When Mn substituting for W (site 1 of 2) in W3Mo3Al2 (Pmm2) (1 in 12) is calculated with HSE, the density of states within about 0.4 eV of the Fermi energy is 0.375 states/eV per atom. We ran HSE on Zn(Mn) (5-fold site) in tetragonal Mn3N2 (P4/mmm) (1 out of 24) and found that its net spin magnetic moment per cell is 4.835 μ_B and its largest atomic spin magnetic moment is 3.901 μ_B. When a neutral Ta vacancy (site 2 of 2) in ZrTa2MoS8 (Pmm2) (24-atom cell, from the pure elements) is calculated with r²SCAN+rVV10 (remark: doubtful: the cell, or its vacuum, may be too small for this result), the defect formation enthalpy ΔHf is 6.3 eV. We ran r²SCAN on Co2HfSiGe (Cmcm) and found that its mean interatomic distance between germanium and its 5 nearest neighbouring atoms is 2.305 Å. We ran vdW-DF-C09 on V(Te)^{0} (site 2 of 7) in monoclinic Hg4Te7Zn3 (Cm) (42-atom host supercell) and found that its calculated E_LUMO − E_HOMO is 0.021 eV. When hexagonal Fe3PW2 (P63/mmc) is calculated with SevenNet-0 (machine-learned potential), the E_f is -0.3 eV per atom. When a (100)-oriented monoclinic Au8Pd2Y surface (C2/m) (slab thickness = 21.6 Å) is calculated with HSE, the calculated electronic band gap is 0.0 eV. We ran rev-vdW-DF2 on monoclinic ordered Al0.5In0.5Se (Cm) and found that its incompressibility is 27 GPa. When a (110)-oriented cubic MoRhTaTi surface (F-43m) (slab thickness = 8.8 Å) is calculated with r²SCAN, the average nearest-neighbour interatomic distance is 2.639 Å, the slab thickness d between the centres of the outermost atoms is 6.585 Å and the minimum interatomic distance is 2.608 Å. When cubic MnNi2Zn (Fm-3m) is calculated with PBEsol+SOC, the net magnetic moment μ is 1.1 Bohr magnetons per atom. When 1T-HfTe2 (P-3m1) is calculated with optB88-vdW, the density of states within about 0.4 eV of the Fermi energy is 0.227 states/eV per atom. We ran r²SCAN+SOC on Ge(Si) (next to 1 Si, 5 Ti and 3 Zr) in monoclinic Si4Ti3Zr2 (P21/c) (1 out of 16) (remark: doubtful: it includes the strain energy of another functional's geometry) and found that its substitution energy is 0.2 eV. We ran HSE on the (100) surface of FeSbSe (P21/c) (11.3 Å film) and found that its EA is 4.3 eV. When a neutral Co-on-Cr antisite in CrCo5As (P4/mmm) (28-atom cell, from the pure elements) is calculated with PET-OMat-S (machine-learned potential), the defect formation enthalpy ΔHf is 0.7 eV. When monoclinic Sn2Te (P21/m) is calculated with optB88-vdW, the volume is 39 Å^3/atom. We ran GGA-PBEsol on a (110)-oriented cubic AlFeHfPt surface (F-43m) (slab thickness = 4.4 Å) and found that its density of states within about 0.2 eV of the Fermi energy is 0.808 states/eV per atom and its largest atomic spin magnetic moment is 1.127 μ_B. When a neutral Sb interstitial in Cs2SbSnH (P-1) (30-atom cell) is calculated with HSE, the calculated largest energy gap near the Fermi level is 0.700 eV, the calculated E_LUMO − E_HOMO is 0.448 eV, the net spin magnetic moment per cell is 1 μ_B and the largest atomic spin magnetic moment is 0.259 μ_B. When a (10-10)-oriented hexagonal Ga3RhY2 surface (P63/mmc) (slab thickness = 4.7 Å) is calculated with r²SCAN, the surface energy is 1.2 J/m². We ran vdW-DF on Fe(Si) in tetragonal SiTa2 (I4/mcm) (1 out of 8) and found that its density of states within about 0.4 eV of the Fermi energy is 0.594 states/eV per atom. We ran r²SCAN+D3(BJ) on H(i)^{0} in triclinic AlBr4 (P-1) (30-atom host supercell) (remark: doubtful) and found that its largest atomic spin magnetic moment is 0.807 μ_B. When tetragonal AlCuV (P4/nmm) is calculated with PBEsol+DMFT, the maximum long-time d-shell magnetic moment in the paramagnetic phase is 0.240 μ_B, the largest equal-time local magnetic moment of any d shell is 1.893 μ_B and the QP mass enhancement is 1.224. We ran PET-OMAD-S (machine-learned potential) on the (100) surface of CdHg2Te3 (I-4m2) (9.2 Å film) and found that its surface energy is 0.2 J/m². When a (11-20)-oriented rhombohedral Cd2S3TeZn2 surface (R3m) (slab thickness = 6.1 Å) is calculated with r²SCAN, the surface energy is 0.3 J/m². We ran r²SCAN on a (010)-oriented monoclinic Cu5Sb surface (C2/m) (slab thickness = 5.6 Å) and found that its average nearest-neighbour interatomic distance is 2.487 Å, its slab thickness d between the centres of the outermost atoms is 4.683 Å and its minimum interatomic distance is 2.432 Å.